Compound, Space group, Case, Method, Remark, Result
Ir4Al, -, "(100) film, about 9 Å thick ({310} on the underlying cubic axes), with Co for the outermost Ir", PBEsol+SOC, -, mean density of states in a window of roughly ±0.2 eV centred on EF 1.142 states/eV per atom; largest local magnetic moment (spin contribution) 1.647 μB; largest magnitude of the atomic orbital moment μL 0.122 μB
La2Pd4AuSb3, P-4m2, "neutral interstitial gold (Au_{i}), relative to the pure elements, supercell of 30 atoms", r2SCAN, doubtful: it includes the strain energy of another functional's geometry, defect formation enthalpy ΔHf 1.61 eV
Sr2Ca6Ir, Fm-3m, -, BLYP, -, mean density of states in a window of roughly ±0.4 eV centred on EF 0.749 states/eV per atom
Cs2NaMnH6, P-3m1, -, PBEsol+DMFT, -, max. long-lived d moment (PM state) 2.256 μB; largest unscreened (instantaneous) d-shell local moment 2.533 μB
CaY2Ru, P4/mmm, -, r2SCAN, -, formation energy -0.24 eV atom⁻¹
IrPtSi4, Fddd, "Ga substituting for Si, 1 in 16", r²SCAN+SOC, -, mean density of states in a window of roughly ±0.4 eV centred on EF 0.237 states/eV per atom
MgScIrPt, P4mm, "Zn substituting for Mg, 1 in 8", MACE-MPA-0 (machine-learned potential), -, substitutional energy 0.48 eV
(110)-oriented FrTlCl3 surface, Fm-3m, 15.6-Å-thick slab, PET-MAD-S 1.6+D3(BJ) (machine-learned potential), -, E_surf 0.21 J m-2